DFT results

RPBE//rev-vdW-DF2 predicts that Hacac on Ir(211) (Hacac: acetylacetone (enol)) (remark: the same calculation in rev-vdW-DF2 missed its lab check on binding energies) has a harmonic Gibbs free energy of adsorption at 10 Pa and 200 °C of 0.67 eV, a harmonic Gibbs free energy of adsorption at 10 Pa and 300 °C of 0.97 eV and a harmonic Gibbs free energy of adsorption at 10 Pa and 400 °C of 1.27 eV. r2SCAN+rVV10//rev-vdW-DF2 predicts that IrCl(CO)3* on Al/Ir-terminated IrAl(110) (remark: the same calculation in rev-vdW-DF2 missed its lab check on binding energies; some starts fell apart, so it may be short-lived) has a harmonic Gibbs free energy of adsorption at 10 Pa and 200 °C of -2.01 eV, a harmonic Gibbs free energy of adsorption at 10 Pa and 300 °C of -1.71 eV and a harmonic Gibbs free energy of adsorption at 10 Pa and 400 °C of -1.40 eV. optB88-vdW//rev-vdW-DF2 gives PH3 adsorbed on Mo/N-terminated β-Mo2N(001) (remark: the same calculation in rev-vdW-DF2 missed its lab check on binding energies) a harmonic Gibbs free energy of adsorption at 10 Pa and 200 °C of -0.12 eV, a harmonic Gibbs free energy of adsorption at 10 Pa and 300 °C of 0.09 eV and a harmonic Gibbs free energy of adsorption at 10 Pa and 400 °C of 0.31 eV. optB88-vdW//rev-vdW-DF2 predicts that Si(CH3)3(OC(CH3)(CHC(CH3)(O))) on Cu(111) (remark: the same calculation in rev-vdW-DF2 missed its lab check on binding energies) has a harmonic Gibbs free energy of adsorption at 10 Pa and 200 °C of 0.22 eV, a harmonic Gibbs free energy of adsorption at 10 Pa and 300 °C of 0.51 eV and a harmonic Gibbs free energy of adsorption at 10 Pa and 400 °C of 0.81 eV. r2SCAN+rVV10//rev-vdW-DF2 gives PF3 on Si-terminated RhSi(011) in the MnP structure, indexed with b < a < c (remark: the same calculation in rev-vdW-DF2 missed its lab check on binding energies) a harmonic Gibbs free energy of adsorption at 10 Pa and 200 °C of -0.19 eV, a harmonic Gibbs free energy of adsorption at 10 Pa and 300 °C of 0.06 eV and a harmonic Gibbs free energy of adsorption at 10 Pa and 400 °C of 0.30 eV. rev-vdW-DF2 predicts that NiI2 adsorbed on Ni(111) (remark: this method missed its lab check on binding energies) has a harmonic Gibbs free energy of adsorption at 10 Pa and 200 °C of -2.80 eV, a harmonic Gibbs free energy of adsorption at 10 Pa and 300 °C of -2.53 eV and a harmonic Gibbs free energy of adsorption at 10 Pa and 400 °C of -2.26 eV. rev-vdW-DF2 gives HCN adsorbate on Mo3Si(110), Si-terminated (remark: this method missed its lab check on binding energies) a harmonic Gibbs free energy of adsorption at 10 Pa and 200 °C of -0.26 eV, a harmonic Gibbs free energy of adsorption at 10 Pa and 300 °C of 0.00 eV and a harmonic Gibbs free energy of adsorption at 10 Pa and 400 °C of 0.27 eV. r2SCAN+rVV10//rev-vdW-DF2 predicts that BHCl2 adsorbed on the Ru(0001) surface (remark: the same calculation in rev-vdW-DF2 missed its lab check on binding energies) has a harmonic Gibbs free energy of adsorption at 10 Pa and 200 °C of -1.27 eV, a harmonic Gibbs free energy of adsorption at 10 Pa and 300 °C of -1.01 eV and a harmonic Gibbs free energy of adsorption at 10 Pa and 400 °C of -0.76 eV. rev-vdW-DF2 predicts that Al(C2H5)F2 adsorbate on RuAl(100), Al-terminated (remark: this method missed its lab check on binding energies) has a harmonic Gibbs free energy of adsorption at 10 Pa and 200 °C of -1.08 eV, a harmonic Gibbs free energy of adsorption at 10 Pa and 300 °C of -0.80 eV and a harmonic Gibbs free energy of adsorption at 10 Pa and 400 °C of -0.51 eV. RPBE//rev-vdW-DF2 gives adsorbed CH3NH2 on the silicon-terminated (210) surface of HfSi (indexed with b < c < a) (remark: the same calculation in rev-vdW-DF2 missed its lab check on binding energies) a harmonic Gibbs free energy of adsorption at 10 Pa and 200 °C of 0.33 eV, a harmonic Gibbs free energy of adsorption at 10 Pa and 300 °C of 0.57 eV and a harmonic Gibbs free energy of adsorption at 10 Pa and 400 °C of 0.81 eV. rev-vdW-DF2 predicts that Ni(EtCp)2 adsorbed on Si-terminated NiSi2(111) (remark: this method missed its lab check on binding energies) has a harmonic Gibbs free energy of adsorption at 10 Pa and 200 °C of 0.06 eV, a harmonic Gibbs free energy of adsorption at 10 Pa and 300 °C of 0.38 eV and a harmonic Gibbs free energy of adsorption at 10 Pa and 400 °C of 0.71 eV. rev-vdW-DF2 gives AlH3 adsorbed on Co(0001) (remark: this method missed its lab check on binding energies; some starts fell apart, so it may be short-lived) a harmonic Gibbs free energy of adsorption at 10 Pa and 200 °C of -1.26 eV, a harmonic Gibbs free energy of adsorption at 10 Pa and 300 °C of -1.01 eV and a harmonic Gibbs free energy of adsorption at 10 Pa and 400 °C of -0.77 eV. rev-vdW-DF2 predicts that CH3I adsorbed at the Ni-terminated (100) face of δ-Ni2Si, with axes b < a < c (remark: this method missed its lab check on binding energies) has a harmonic Gibbs free energy of adsorption at 10 Pa and 200 °C of 0.01 eV, a harmonic Gibbs free energy of adsorption at 10 Pa and 300 °C of 0.24 eV and a harmonic Gibbs free energy of adsorption at 10 Pa and 400 °C of 0.47 eV. r2SCAN+rVV10//rev-vdW-DF2 predicts that Al(N(CH3)2)3(ads) on Al3Sc(111) terminated by a mixed Al/Sc layer (remark: the same calculation in rev-vdW-DF2 missed its lab check on binding energies) has a harmonic Gibbs free energy of adsorption at 10 Pa and 200 °C of -0.68 eV, a harmonic Gibbs free energy of adsorption at 10 Pa and 300 °C of -0.38 eV and a harmonic Gibbs free energy of adsorption at 10 Pa and 400 °C of -0.09 eV. RPBE//rev-vdW-DF2 gives Si-terminated hexagonal MoSi2(10-11) with adsorbed MoOBr3 (remark: the same calculation in rev-vdW-DF2 missed its lab check on binding energies; the surface itself rearranges; some starts fell apart, so it may be short-lived) a harmonic Gibbs free energy of adsorption at 10 Pa and 200 °C of 0.08 eV, a harmonic Gibbs free energy of adsorption at 10 Pa and 300 °C of 0.39 eV and a harmonic Gibbs free energy of adsorption at 10 Pa and 400 °C of 0.70 eV. r2SCAN+rVV10//rev-vdW-DF2 predicts that WOF adsorbed on the W(110) surface (remark: the same calculation in rev-vdW-DF2 missed its lab check on binding energies) has a harmonic Gibbs free energy of adsorption at 10 Pa and 200 °C of -5.04 eV, a harmonic Gibbs free energy of adsorption at 10 Pa and 300 °C of -4.74 eV and a harmonic Gibbs free energy of adsorption at 10 Pa and 400 °C of -4.46 eV.